Relaxed structures from a DFT study of these cases:
- an In vacancy with added H near the interface of amorphous HfO2 on amorphous In2O3
- an In vacancy near the interface of amorphous HfO2 on amorphous In2O3

They can include metastable forms and reference structures, such as a clean host or a free molecule. Learned potentials proposed many of the starting structures, and made any amorphous part.

A periodic cell (HHf40In51O158), relaxed in r2SCAN:
250
Lattice="11 0 0 0 11 0 0 0 26.2338" pbc="T T T"
O 10.889 9.506 0.03
O 9.519 7.146 0.241
Hf 7.715 8.166 0.205
Hf 5.623 5.484 0.333
O 5.854 9.483 0.26
O 0.003 4.591 0.432
O 3.927 6.456 0.517
In 9.84 0.259 0.608
O 1.082 0.834 0.584
In 1.829 5.712 0.562
O 7.741 0.902 0.737
O 2.734 3.697 1.001
O 2.817 9.671 1.14
In 5.746 0.355 1.397
In 0.781 2.925 1.435
In 4.353 8.289 1.42
O 3.793 1.283 1.603
O 6.535 7.187 1.649
O 8.686 9.35 1.662
O 9.926 1.991 1.891
In 10.737 8.337 1.912
In 7.947 2.866 2.047
O 5.589 4.614 2.115
O 1.517 7.24 2.089
In 2.148 0.151 2.471
O 6.116 2.025 2.648
In 4.205 3.072 2.712
O 1.035 4.749 2.92
O 8.256 4.703 3.076
O 0.231 10.175 3.102
O 5.665 10.153 3.213
O 1.393 1.949 3.302
In 7.524 9.155 3.335
O 4.281 7.475 3.392
In 6.493 5.935 3.472
In 10.167 5.324 3.619
O 9.993 7.44 3.717
In 2.377 6.426 3.796
In 10.309 1.393 3.911
O 8.273 1.956 4.08
O 3.518 4.5 4.197
O 7.145 7.574 4.525
O 2.731 10.529 4.489
In 6.372 0.918 4.559
O 4.371 1.981 4.649
In 1.586 3.594 4.685
O 10.44 3.396 4.751
In 4.278 9.008 4.859
O 7.942 10.393 4.948
In 0.85 9.589 5.079
O 2.277 8.02 5.3
O 6.434 4.985 5.427
In 8.324 3.562 5.491
O 1.286 5.574 5.585
In 8.961 7.505 5.644
O 10.742 0.449 5.7
O 9.259 5.478 5.687
In 4.823 3.681 5.831
In 3.244 0.843 6.116
O 5.159 10.652 6.135
O 6.718 2.362 6.205
O 1.867 2.532 6.452
O 10.398 8.847 6.474
O 4.66 7.861 6.641
In 9.032 10.523 6.678
In 10.775 4.917 7.04
In 2.65 6.679 7.011
In 6.052 6.279 7.175
O 7.62 7.849 7.213
O 4.203 5.143 7.266
O 9.659 3.068 7.412
In 0.36 1.552 7.539
O 4.247 2.276 7.477
O 1.929 10.834 7.529
In 6.052 1.3 7.842
In 5.81 9.261 7.849
O 7.465 10.719 8.105
O 1.587 4.967 8.15
O 10.184 0.047 8.399
O 10.103 6.4 8.37
In 2.977 3.541 8.546
O 7.304 5.092 8.608
O 1.716 7.619 8.601
In 0.375 9.179 8.565
O 4.775 10.845 8.955
In 8.295 7.129 9.132
O 5.972 7.575 9.112
In 8.726 3.441 9.331
O 1.543 2.076 9.366
In 2.719 0.251 9.512
O 6.649 2.317 9.578
O 9.594 8.81 9.717
In 0.727 5.969 9.772
O 10.503 4.241 9.985
In 8.735 10.755 10.052
O 4.036 4.089 10.214
In 6.03 4.395 10.163
O 1.386 9.924 10.347
O 9.347 1.759 10.602
In 5.663 0.703 10.789
O 6.718 9.88 10.86
In 0.39 2.758 11.136
O 3.688 0.97 11.241
O 7.934 7.29 11.219
O 3.579 7.377 11.227
In 5.684 7.924 11.162
O 7.833 4.18 11.285
O 1.654 4.734 11.542
O 0.418 7.127 11.464
O 5.734 5.828 11.704
In 1.965 8.533 11.75
In 9.703 8.327 11.893
In 3.646 5.371 11.969
O 9.017 10.282 12.132
In 8.29 2.48 12.4
O 6.707 1.12 12.479
In 7.689 5.786 12.692
O 1.182 1.655 12.828
In 3.22 2.069 12.922
O 10.204 3.563 12.851
In 0.21 5.448 13
O 4.436 3.667 13.118
O 5.713 8.654 13.186
In 7.194 10.165 13.215
O 9.495 6.713 13.394
O 0.161 9.082 13.374
O 2.971 9.1 13.474
H 9.484 0.51 13.796
O 9.258 1.431 14.011
O 3.907 6.098 14.137
O 7.174 3.336 14.152
O 1.42 4.087 14.31
In 1.732 10.477 14.343
O 3.549 0.848 14.543
O 6.723 5.869 14.52
Hf 0.141 2.575 14.565
Hf 4.317 8.127 14.67
O 8.544 9.084 14.713
Hf 5.388 4.226 14.81
O 0.78 6.545 14.76
O 6.848 0.29 15.119
Hf 10.354 8.01 15.082
O 0.453 0.67 15.328
Hf 2.382 5.51 15.51
O 9.587 3.493 15.612
Hf 7.872 2.131 15.651
O 6.057 8.319 15.691
O 1.019 9.017 15.769
O 3.547 3.827 15.902
Hf 4.781 0.541 16.137
O 3.766 9.722 16.075
O 5.846 2.571 16.241
O 9.164 6.394 16.195
Hf 7.124 6.757 16.34
O 3.229 7.235 16.292
Hf 8.013 10.024 16.453
O 9.101 0.738 16.627
O 0.826 2.634 16.671
O 5.664 5.324 16.677
O 9.861 9.023 16.934
Hf 9.376 4.662 17.238
Hf 2.307 8.701 17.3
Hf 0.082 0.89 17.395
O 1.806 5.107 17.406
O 7.987 3.183 17.492
O 6.207 10.736 17.453
O 3.535 1.112 17.581
Hf 2.559 3.155 17.641
O 7.526 8.371 17.613
Hf 6.219 3.982 18.009
O 0.793 7.513 18.113
O 1.218 10.36 18.104
O 7.633 5.612 18.208
O 4.403 3.377 18.565
O 10.606 4.528 18.765
O 8.526 10.273 18.845
O 1.475 1.72 18.972
O 10.022 1.651 19.035
Hf 10.209 8.683 18.961
Hf 6.56 9.727 19.115
O 3.187 9.101 19.155
Hf 1.248 5.875 19.317
Hf 2.883 0.203 19.415
O 5.821 7.91 19.406
O 2.125 3.931 19.639
O 3.193 6.263 19.641
O 9.05 7.325 19.827
O 4.949 10.789 19.908
Hf 0.212 3.004 20.123
O 6.113 4.525 20.063
Hf 7.156 6.457 20.157
Hf 8.939 0.619 20.424
O 10.516 10.045 20.408
Hf 4.076 3.727 20.519
Hf 4.024 7.73 20.51
O 7.2 1.849 20.583
O 0.463 7.577 20.581
O 3.643 1.751 20.803
O 7.169 10.303 21.065
O 0.283 5.008 21.164
O 8.43 5.205 21.249
O 1.965 10.784 21.249
O 9.572 2.553 21.345
Hf 5.616 0.832 21.525
O 5.495 6.699 21.49
Hf 7.458 3.541 21.811
Hf 9.889 6.612 21.822
Hf 0.872 9.172 21.811
O 1.083 2.544 21.993
O 3.184 4.752 21.998
O 7.821 7.644 21.972
O 5.371 2.908 22.132
O 2.784 8.114 22.053
O 9.268 0.211 22.402
O 10.015 8.588 22.67
O 4.27 10.985 22.746
Hf 2.475 1.127 22.834
Hf 8.043 9.615 22.891
Hf 1.304 4.515 23.002
O 6.469 4.826 23.184
O 0.665 6.547 23.17
Hf 10.229 1.855 23.278
Hf 6.495 6.842 23.348
O 8.189 2.819 23.505
O 6.79 0.356 23.552
Hf 4.447 4.434 23.611
O 6.166 8.87 23.63
O 0.798 0.64 23.781
O 3.018 2.854 23.836
O 9.229 6.32 23.872
O 4.564 6.474 23.937
O 1.176 9.082 23.867
O 10.743 3.73 24.001
Hf 2.642 7.345 24.017
O 2.49 5.267 24.507
Hf 5.041 10.342 24.537
Hf 10.479 7.908 24.691
O 8.591 9.061 24.812
O 3.132 0.453 24.879
O 3.55 8.936 24.931
O 9.377 1.201 25.033
Hf 7.439 1.814 25.101
In 9.411 4.819 25.359
O 6.893 6.592 25.399
O 5.001 3.908 25.5
O 5.491 1.156 25.602
O 1.286 7.386 25.613
Hf 1.815 10.102 25.607
In 3.565 2.265 25.886
O 7.832 3.659 26.204

A periodic cell (HHf40In51O158), relaxed in r2SCAN:
250
Lattice="11 0 0 0 11 0 0 0 26.2338" pbc="T T T"
O 10.882 9.485 0.012
O 9.524 7.122 0.232
Hf 7.716 8.141 0.195
Hf 5.639 5.44 0.332
O 5.846 9.454 0.256
O 0.012 4.583 0.425
In 1.843 5.698 0.529
O 3.946 6.421 0.518
In 9.839 0.236 0.609
O 1.075 0.813 0.579
O 7.734 0.885 0.74
O 2.735 3.675 0.994
O 2.812 9.648 1.116
In 5.741 0.326 1.396
In 0.781 2.911 1.428
In 4.341 8.264 1.408
O 3.792 1.259 1.597
O 6.561 7.154 1.648
O 8.687 9.331 1.644
O 9.924 1.978 1.881
In 10.74 8.305 1.89
In 7.941 2.843 2.051
O 5.601 4.579 2.118
O 1.527 7.212 2.072
In 2.145 0.125 2.453
O 6.115 1.994 2.651
In 4.204 3.044 2.708
O 1.036 4.727 2.92
O 8.259 4.674 3.096
O 0.232 10.145 3.081
O 5.665 10.122 3.209
O 1.395 1.927 3.293
In 7.526 9.12 3.316
O 4.292 7.448 3.382
In 6.493 5.914 3.471
In 10.173 5.307 3.628
O 9.998 7.422 3.71
In 2.385 6.395 3.78
In 10.315 1.375 3.9
O 8.278 1.929 4.079
O 3.523 4.475 4.19
O 7.149 7.553 4.526
O 2.732 10.501 4.479
In 6.378 0.886 4.557
O 4.371 1.954 4.645
O 10.443 3.373 4.747
In 1.588 3.571 4.68
In 4.288 8.982 4.855
O 7.957 10.366 4.917
In 0.852 9.551 5.05
O 2.288 7.99 5.281
O 6.437 4.967 5.426
In 8.327 3.545 5.477
O 1.286 5.549 5.582
In 8.962 7.485 5.646
O 10.769 0.429 5.683
O 9.268 5.459 5.696
In 4.833 3.652 5.822
In 3.249 0.815 6.108
O 5.162 10.624 6.13
O 6.721 2.345 6.195
O 1.881 2.518 6.448
O 10.406 8.827 6.46
O 4.666 7.838 6.647
In 9.055 10.513 6.64
In 2.659 6.658 6.992
In 10.782 4.895 7.053
In 6.054 6.254 7.177
O 7.616 7.817 7.219
O 4.207 5.116 7.255
O 9.667 3.042 7.408
In 0.38 1.537 7.532
O 4.255 2.248 7.473
O 1.946 10.825 7.542
In 6.06 1.28 7.836
In 5.833 9.235 7.859
O 7.486 10.713 8.043
O 1.602 4.965 8.151
O 10.206 0.025 8.376
O 10.116 6.408 8.361
In 3 3.537 8.529
O 7.301 5.071 8.609
O 1.732 7.615 8.578
In 0.391 9.172 8.57
O 4.797 10.82 8.962
In 8.291 7.104 9.14
O 5.98 7.562 9.147
In 8.719 3.416 9.322
O 1.57 2.073 9.36
In 2.739 0.235 9.519
O 6.656 2.287 9.579
O 9.601 8.791 9.713
In 0.755 6.002 9.762
O 10.501 4.268 9.92
In 8.76 10.749 9.994
O 4.045 4.084 10.212
In 6.04 4.387 10.188
O 1.402 9.913 10.358
O 9.377 1.739 10.582
O 6.807 9.887 10.695
In 5.703 0.675 10.801
In 0.423 2.828 11.088
O 7.939 7.195 11.234
In 5.737 7.917 11.217
O 3.722 0.916 11.258
O 7.838 4.137 11.272
O 3.591 7.421 11.271
O 1.655 4.779 11.51
O 0.427 7.16 11.46
O 5.743 5.811 11.748
In 1.956 8.582 11.836
In 3.643 5.401 11.945
In 9.655 8.271 11.883
O 8.896 10.208 12.092
In 8.322 2.44 12.382
O 6.692 1.123 12.522
O 1.224 1.858 12.804
O 10.2 3.646 12.779
In 7.698 5.684 12.785
In 3.272 2.086 12.883
In 0.205 5.506 12.971
O 4.416 3.718 13.118
O 5.767 8.771 13.184
O 9.479 6.702 13.444
O 0.015 9.086 13.367
In 7.254 10.251 13.394
O 3.014 9.051 13.537
O 9.202 1.62 14.068
O 7.191 3.633 14.103
O 3.945 6.104 14.163
O 1.285 4.217 14.378
Hf 0.042 2.572 14.471
H 10.691 10.938 14.5
O 3.625 0.979 14.583
O 6.667 6.138 14.552
O 0.846 6.682 14.653
Hf 4.472 8.111 14.703
In 2.142 10.461 14.716
Hf 5.358 4.404 14.791
O 8.525 9.133 14.866
O 0.319 0.452 15.042
Hf 10.362 8.096 15.088
O 6.862 0.411 15.198
Hf 2.369 5.566 15.529
Hf 7.926 2.312 15.563
O 9.689 3.669 15.653
O 1.119 8.903 15.752
O 3.507 3.893 15.879
O 5.998 8.443 15.936
O 3.747 9.814 16.062
Hf 4.879 0.65 16.19
O 5.845 2.69 16.188
O 9.241 6.579 16.277
O 3.282 7.248 16.326
Hf 7.136 6.929 16.408
O 0.944 2.302 16.463
O 9.086 0.949 16.62
Hf 8.053 10.194 16.564
O 5.655 5.44 16.669
O 10.077 9.591 16.962
Hf 9.376 4.783 17.26
Hf 0.019 0.769 17.43
O 7.983 3.312 17.445
O 1.66 5.076 17.36
Hf 2.282 8.608 17.387
O 6.183 10.75 17.503
O 3.651 1.224 17.638
Hf 2.51 3.144 17.601
O 7.855 8.44 17.754
O 1.516 10.475 17.888
Hf 6.187 4.061 17.956
O 0.648 7.553 18.132
O 7.597 5.693 18.209
O 4.335 3.525 18.508
O 10.569 4.481 18.79
Hf 9.916 8.656 18.805
O 8.425 10.453 18.838
O 1.452 1.728 18.93
O 10.051 1.592 19.059
Hf 6.534 9.714 19.146
O 3.169 9.088 19.203
Hf 2.902 0.21 19.371
Hf 1.173 5.865 19.352
O 5.821 7.873 19.361
O 2.089 3.932 19.626
O 3.12 6.295 19.559
O 9.052 7.212 19.888
O 4.936 10.764 19.926
Hf 0.209 2.973 20.134
O 6.108 4.492 20.05
Hf 7.135 6.422 20.174
O 10.478 9.926 20.241
Hf 8.907 0.64 20.448
Hf 4.053 3.719 20.489
Hf 4.012 7.69 20.495
O 7.181 1.827 20.604
O 0.496 7.447 20.65
O 3.645 1.753 20.767
O 7.155 10.273 21.08
O 0.259 4.944 21.188
O 1.907 10.791 21.205
O 8.401 5.165 21.28
O 9.554 2.527 21.352
Hf 5.596 0.819 21.539
O 5.472 6.666 21.482
Hf 0.838 9.128 21.721
Hf 7.428 3.519 21.831
Hf 9.882 6.558 21.827
O 1.067 2.502 21.998
O 3.169 4.742 21.978
O 7.791 7.627 21.981
O 2.779 8.097 22.028
O 5.347 2.891 22.14
O 9.315 0.147 22.383
O 10.01 8.549 22.633
O 4.243 10.958 22.737
Hf 2.444 1.087 22.829
Hf 8.04 9.577 22.884
Hf 1.298 4.471 23.02
O 6.45 4.802 23.201
O 0.65 6.488 23.21
Hf 10.215 1.823 23.289
Hf 6.471 6.822 23.35
O 6.777 0.343 23.536
O 8.183 2.791 23.513
Hf 4.429 4.41 23.602
O 6.16 8.85 23.639
O 0.792 0.63 23.824
O 2.987 2.833 23.82
O 1.161 9.065 23.809
O 9.213 6.298 23.879
O 4.543 6.455 23.918
O 10.735 3.691 24.015
Hf 2.627 7.329 23.982
O 2.49 5.244 24.514
Hf 5.029 10.32 24.531
Hf 10.482 7.884 24.666
O 8.596 9.031 24.798
O 3.128 0.431 24.873
O 3.538 8.916 24.902
O 9.353 1.157 25.027
Hf 7.423 1.793 25.106
In 9.409 4.806 25.366
O 6.882 6.57 25.395
O 4.992 3.878 25.49
O 5.483 1.128 25.6
O 1.301 7.404 25.603
Hf 1.798 10.07 25.574
In 3.551 2.24 25.878
O 7.819 3.648 26.209

A periodic cell (HHf40In51O158), relaxed in r2SCAN:
250
Lattice="11 0 0 0 11 0 0 0 26.2338" pbc="T T T"
O 10.886 9.486 0.008
Hf 7.718 8.137 0.2
Hf 5.602 5.46 0.32
O 9.527 7.141 0.258
O 5.844 9.463 0.262
O 10.994 4.572 0.409
In 1.823 5.686 0.54
O 3.913 6.434 0.523
In 9.839 0.229 0.625
O 1.071 0.823 0.572
O 7.735 0.874 0.747
O 2.725 3.672 0.99
O 2.797 9.656 1.12
In 5.735 0.335 1.396
In 0.768 2.904 1.409
In 4.332 8.276 1.406
O 3.786 1.264 1.596
O 6.52 7.176 1.645
O 8.671 9.335 1.659
O 9.91 1.982 1.888
In 10.725 8.31 1.884
In 7.93 2.855 2.041
O 5.592 4.592 2.105
O 1.511 7.219 2.069
In 2.131 0.139 2.449
O 6.106 2.005 2.651
In 4.197 3.056 2.697
O 1.016 4.743 2.898
O 8.252 4.698 3.064
O 0.209 10.168 3.057
O 5.635 10.149 3.231
O 1.379 1.943 3.286
In 7.499 9.155 3.327
O 4.271 7.478 3.39
In 6.49 5.931 3.457
In 10.157 5.332 3.613
O 10.031 7.452 3.737
In 2.376 6.418 3.776
In 10.297 1.413 3.909
O 8.258 1.968 4.091
O 3.511 4.492 4.171
O 7.162 7.563 4.512
O 2.687 10.536 4.5
In 6.35 0.922 4.574
O 4.353 1.974 4.652
In 1.582 3.591 4.657
O 10.438 3.406 4.761
In 4.25 9.023 4.852
O 7.91 10.405 4.934
In 0.796 9.555 5.017
O 2.253 8.023 5.269
O 6.415 4.992 5.419
In 8.293 3.574 5.482
O 1.279 5.574 5.558
O 10.737 0.451 5.683
O 9.234 5.479 5.665
In 8.957 7.507 5.663
In 4.81 3.682 5.817
In 3.212 0.844 6.132
O 6.696 2.368 6.225
O 5.107 10.657 6.173
O 1.852 2.547 6.437
O 10.377 8.875 6.462
O 4.626 7.884 6.647
In 9.011 10.54 6.655
In 10.761 4.918 7.001
In 2.628 6.714 6.981
O 4.173 5.165 7.224
In 6.022 6.305 7.164
O 7.58 7.861 7.206
O 9.639 3.085 7.409
In 0.339 1.576 7.513
O 4.22 2.296 7.479
O 1.91 10.885 7.619
In 6.019 1.334 7.89
In 5.758 9.301 7.881
O 1.562 5.014 8.129
O 7.433 10.749 8.063
O 10.081 6.462 8.27
O 10.152 0.087 8.383
In 2.977 3.606 8.517
O 7.274 5.127 8.606
O 1.704 7.692 8.564
In 0.407 9.288 8.583
O 4.737 10.911 9.045
In 8.28 7.159 9.112
O 5.946 7.632 9.139
O 1.511 2.158 9.337
In 8.667 3.47 9.305
In 2.699 0.349 9.606
O 6.611 2.353 9.62
In 0.699 6.08 9.693
O 9.604 8.836 9.69
O 10.403 4.398 9.935
In 8.685 10.782 10.007
O 4.034 4.22 10.154
In 6.033 4.442 10.202
O 1.373 10.004 10.454
O 9.346 1.798 10.554
O 6.712 9.995 10.739
In 5.586 0.798 10.914
In 0.346 2.901 10.995
O 7.932 7.278 11.198
In 5.708 7.989 11.202
O 3.609 1.172 11.345
O 7.833 4.187 11.302
O 3.566 7.439 11.261
O 0.435 7.131 11.436
O 1.651 4.721 11.479
O 5.74 5.885 11.729
In 3.644 5.42 11.934
In 9.692 8.304 11.854
In 1.938 8.575 11.87
O 8.942 10.235 12.069
H 0.882 0.629 12.325
In 8.334 2.481 12.397
O 6.728 1.15 12.548
O 1.033 1.544 12.615
In 7.683 5.782 12.741
O 10.275 3.567 12.793
In 0.206 5.437 12.92
In 3.078 2.284 13.099
O 4.506 3.721 13.069
O 5.802 8.751 13.196
O 0.154 8.99 13.334
O 9.499 6.706 13.381
In 7.299 10.248 13.359
O 3.052 9.055 13.544
O 9.191 1.577 14.06
O 7.231 3.606 14.13
O 1.599 3.761 14.138
O 3.936 6.07 14.124
O 6.678 6.1 14.54
O 3.596 0.948 14.579
Hf 0.025 2.472 14.577
O 0.765 6.371 14.694
Hf 4.476 8.078 14.686
In 2.076 10.389 14.744
Hf 5.401 4.359 14.782
O 8.565 9.065 14.852
Hf 10.403 8.024 15.024
O 6.883 0.356 15.185
O 0.498 0.566 15.234
Hf 2.391 5.475 15.491
Hf 7.922 2.243 15.573
O 9.707 3.65 15.614
O 1.125 8.783 15.761
O 3.558 3.834 15.881
O 6.005 8.384 15.925
O 3.751 9.747 16.064
Hf 4.871 0.596 16.163
O 5.868 2.634 16.186
O 9.252 6.529 16.256
O 3.278 7.157 16.283
Hf 7.168 6.889 16.414
Hf 8.095 10.144 16.541
O 9.105 0.915 16.621
O 0.835 2.478 16.615
O 5.694 5.392 16.665
O 10.101 9.565 16.979
Hf 9.41 4.744 17.251
Hf 0.069 0.718 17.385
O 8.017 3.277 17.434
O 1.727 5.059 17.353
Hf 2.308 8.541 17.379
O 6.2 10.7 17.474
O 3.652 1.182 17.61
Hf 2.534 3.109 17.631
O 7.873 8.401 17.741
O 1.545 10.406 17.898
Hf 6.221 4.02 17.96
O 7.633 5.655 18.21
O 0.671 7.51 18.152
O 4.378 3.473 18.523
O 10.596 4.469 18.789
Hf 9.947 8.628 18.81
O 8.438 10.414 18.838
O 1.493 1.668 18.948
O 10.076 1.557 19.052
Hf 6.549 9.685 19.129
O 3.206 9.032 19.199
Hf 2.92 0.157 19.368
Hf 1.197 5.832 19.358
O 5.846 7.839 19.371
O 2.112 3.892 19.623
O 3.151 6.248 19.57
O 9.073 7.187 19.893
O 4.958 10.748 19.905
Hf 0.228 2.931 20.118
O 6.14 4.465 20.051
Hf 7.16 6.395 20.178
O 10.499 9.896 20.249
Hf 8.931 0.612 20.432
Hf 4.083 3.686 20.496
Hf 4.034 7.649 20.508
O 7.202 1.801 20.6
O 0.519 7.417 20.66
O 3.665 1.721 20.776
O 7.16 10.244 21.077
O 0.283 4.915 21.187
O 1.939 10.746 21.206
O 9.574 2.501 21.348
O 8.424 5.139 21.291
Hf 5.614 0.79 21.527
O 5.497 6.627 21.496
Hf 0.856 9.097 21.729
Hf 7.452 3.49 21.83
Hf 9.902 6.532 21.831
O 1.084 2.465 21.989
O 3.191 4.717 21.976
O 7.808 7.603 21.983
O 2.799 8.058 22.042
O 5.371 2.868 22.138
O 9.327 0.121 22.376
O 10.022 8.524 22.64
O 4.264 10.932 22.734
Hf 2.469 1.063 22.817
Hf 8.049 9.555 22.878
Hf 1.318 4.443 23.012
O 6.473 4.772 23.214
O 0.653 6.457 23.216
Hf 10.235 1.785 23.281
Hf 6.501 6.793 23.359
O 6.794 0.316 23.539
O 8.21 2.768 23.515
Hf 4.447 4.391 23.602
O 6.169 8.823 23.645
O 0.816 0.593 23.818
O 3 2.813 23.813
O 1.172 9.033 23.816
O 9.211 6.277 23.889
O 4.57 6.43 23.948
O 10.757 3.654 24.007
Hf 2.64 7.305 23.999
O 2.503 5.223 24.508
Hf 5.041 10.301 24.533
Hf 10.484 7.864 24.675
O 8.596 9.012 24.798
O 3.144 0.418 24.87
O 3.541 8.902 24.915
O 9.37 1.125 25.027
Hf 7.44 1.76 25.101
In 9.404 4.748 25.327
O 6.896 6.554 25.411
O 4.984 3.873 25.5
O 5.49 1.122 25.594
O 1.295 7.376 25.606
Hf 1.798 10.07 25.56
In 3.551 2.233 25.872
O 7.832 3.608 26.193

A periodic cell (HHf40In51O158, charge +1, net moment 1 μB), relaxed in r2SCAN:
250
Lattice="11 0 0 0 11 0 0 0 26.2338" pbc="T T T"
O 10.884 9.483 0.001
O 9.539 7.119 0.227
Hf 7.725 8.134 0.183
Hf 5.69 5.399 0.322
O 5.854 9.44 0.265
O 0.017 4.58 0.425
In 1.865 5.678 0.489
O 3.985 6.375 0.511
In 9.838 0.232 0.614
O 1.071 0.806 0.586
O 7.73 0.897 0.745
O 2.737 3.661 0.997
O 2.811 9.636 1.117
In 5.738 0.313 1.396
In 0.78 2.9 1.42
In 4.329 8.236 1.358
O 3.791 1.246 1.598
O 6.604 7.129 1.644
O 8.696 9.337 1.628
O 9.923 1.981 1.896
In 10.755 8.282 1.861
O 1.542 7.179 2.048
In 7.934 2.835 2.051
O 5.629 4.549 2.117
In 2.143 0.112 2.453
O 6.116 1.973 2.667
In 4.214 3.028 2.7
O 1.024 4.699 2.933
O 0.245 10.107 3.064
O 8.239 4.635 3.201
O 5.661 10.117 3.225
O 1.384 1.909 3.3
In 7.524 9.115 3.285
O 4.328 7.415 3.354
In 6.423 5.941 3.47
In 10.178 5.307 3.638
In 2.407 6.366 3.744
O 9.993 7.415 3.693
In 10.318 1.387 3.92
O 8.285 1.905 4.084
O 3.534 4.469 4.176
O 7.117 7.571 4.523
O 2.732 10.482 4.491
In 6.382 0.872 4.56
O 4.358 1.946 4.65
In 1.607 3.548 4.667
O 10.446 3.383 4.821
In 4.305 8.97 4.822
O 7.961 10.335 4.911
In 0.844 9.501 5.017
O 2.303 7.961 5.236
In 8.27 3.603 5.383
O 6.404 4.989 5.425
O 1.306 5.528 5.582
In 8.927 7.499 5.61
O 10.795 0.402 5.679
O 9.272 5.481 5.739
In 4.824 3.642 5.822
In 3.246 0.799 6.111
O 5.17 10.626 6.141
O 6.718 2.369 6.182
O 1.888 2.518 6.454
O 10.408 8.787 6.461
O 4.665 7.836 6.633
In 9.075 10.496 6.615
In 10.814 4.814 6.997
In 2.657 6.644 6.95
In 6.038 6.251 7.183
O 7.628 7.781 7.242
O 4.187 5.109 7.257
In 0.384 1.541 7.534
O 4.255 2.236 7.48
O 9.715 3.026 7.492
O 1.957 10.838 7.588
In 6.07 1.28 7.819
In 5.824 9.244 7.84
O 7.502 10.715 8.017
O 1.571 4.931 8.177
O 10.219 0.018 8.358
In 3.001 3.528 8.525
O 10.058 6.15 8.531
O 1.672 7.594 8.502
O 7.251 5.09 8.633
In 0.434 9.222 8.581
O 4.82 10.824 8.986
In 8.234 7.109 9.188
O 5.951 7.607 9.166
In 8.681 3.448 9.32
O 1.537 2.099 9.382
In 2.746 0.249 9.555
O 6.668 2.289 9.563
O 9.61 8.767 9.678
In 0.89 6.042 9.801
In 8.78 10.779 9.922
O 10.368 4.473 10.041
O 4.013 4.086 10.223
In 6.003 4.381 10.21
O 1.418 9.906 10.38
O 9.414 1.784 10.565
O 6.85 9.911 10.662
In 5.714 0.707 10.796
In 0.418 2.86 11.086
In 5.654 7.906 11.229
O 3.735 0.94 11.262
O 7.795 4.134 11.281
O 7.908 7.22 11.264
O 3.495 7.417 11.306
O 1.636 4.767 11.493
O 0.407 7.159 11.471
O 5.713 5.824 11.747
In 9.635 8.296 11.872
In 1.878 8.617 11.949
In 3.623 5.406 11.98
O 8.736 10.21 11.992
In 8.316 2.446 12.382
O 6.668 1.145 12.53
O 10.198 3.653 12.735
O 1.236 1.895 12.812
In 7.676 5.694 12.79
In 3.284 2.086 12.9
In 0.179 5.528 12.965
O 4.415 3.729 13.123
O 5.738 8.786 13.16
O 10.99 9.09 13.335
In 7.195 10.275 13.423
O 9.47 6.71 13.457
O 3.027 9.09 13.584
O 9.216 1.634 14.059
O 7.193 3.648 14.107
O 3.938 6.108 14.173
O 1.237 4.292 14.373
Hf 0.047 2.584 14.461
H 10.741 10.914 14.461
O 3.662 0.993 14.599
O 6.644 6.157 14.55
O 0.871 6.748 14.7
Hf 4.47 8.115 14.717
Hf 5.358 4.409 14.802
O 8.494 9.176 14.83
In 2.18 10.49 14.791
O 0.339 0.441 15.028
Hf 10.308 8.125 15.037
O 6.864 0.44 15.208
Hf 2.377 5.56 15.546
Hf 7.94 2.333 15.564
O 9.692 3.686 15.64
O 1.119 8.822 15.722
O 3.503 3.89 15.879
O 6.008 8.468 15.925
O 3.756 9.819 16.103
Hf 4.899 0.671 16.214
O 5.855 2.703 16.2
O 9.221 6.593 16.261
O 3.291 7.254 16.338
O 0.947 2.307 16.446
Hf 7.126 6.937 16.411
O 9.098 0.958 16.615
Hf 8.058 10.21 16.56
O 5.654 5.446 16.675
O 10.085 9.575 16.912
Hf 9.384 4.8 17.253
Hf 0.023 0.779 17.422
O 7.998 3.326 17.442
O 1.662 5.077 17.368
Hf 2.297 8.583 17.431
O 6.204 10.768 17.512
Hf 2.514 3.145 17.607
O 3.661 1.24 17.652
O 7.854 8.45 17.746
O 1.535 10.469 17.809
Hf 6.197 4.068 17.962
O 7.603 5.702 18.207
O 0.652 7.556 18.151
O 4.337 3.547 18.505
O 10.569 4.482 18.788
Hf 9.906 8.658 18.779
O 8.446 10.449 18.829
O 1.448 1.714 18.918
O 10.052 1.595 19.056
Hf 6.546 9.713 19.146
O 3.155 9.091 19.221
Hf 2.906 0.211 19.366
Hf 1.173 5.859 19.366
O 5.824 7.875 19.356
O 3.121 6.304 19.545
O 2.091 3.922 19.629
O 9.066 7.216 19.88
O 4.938 10.756 19.918
Hf 0.207 2.97 20.134
O 6.12 4.489 20.051
Hf 7.148 6.423 20.172
O 10.501 9.915 20.214
Hf 8.91 0.642 20.444
Hf 4.061 3.718 20.488
Hf 4.024 7.682 20.499
O 7.186 1.826 20.6
O 3.655 1.749 20.75
O 0.517 7.427 20.671
O 7.163 10.275 21.073
O 0.26 4.933 21.192
O 1.913 10.796 21.199
O 8.407 5.165 21.277
O 9.553 2.526 21.355
Hf 5.595 0.819 21.528
O 5.482 6.657 21.474
Hf 0.845 9.124 21.708
Hf 7.435 3.518 21.829
Hf 9.89 6.555 21.827
O 1.068 2.494 21.996
O 3.173 4.742 21.975
O 7.798 7.628 21.974
O 2.793 8.1 22.026
O 5.349 2.889 22.135
O 9.327 0.141 22.374
O 10.02 8.547 22.625
O 4.25 10.96 22.735
Hf 2.441 1.08 22.83
Hf 8.049 9.574 22.881
Hf 1.304 4.461 23.02
O 6.455 4.798 23.2
O 0.656 6.478 23.219
Hf 10.215 1.818 23.292
Hf 6.477 6.818 23.343
O 6.788 0.342 23.541
O 8.185 2.797 23.521
Hf 4.434 4.406 23.598
O 6.168 8.848 23.636
O 0.792 0.627 23.83
O 2.985 2.83 23.816
O 1.174 9.063 23.799
O 9.218 6.296 23.874
O 4.548 6.452 23.904
O 10.741 3.684 24.019
Hf 2.637 7.328 23.972
O 2.499 5.239 24.516
Hf 5.034 10.316 24.523
Hf 10.494 7.881 24.657
O 8.607 9.025 24.789
O 3.128 0.421 24.87
O 3.55 8.904 24.911
O 9.349 1.157 25.033
Hf 7.419 1.788 25.101
In 9.415 4.803 25.36
O 6.892 6.568 25.384
O 5.002 3.854 25.481
O 5.483 1.113 25.603
O 1.317 7.412 25.6
Hf 1.799 10.059 25.57
In 3.551 2.228 25.872
O 7.803 3.676 26.226
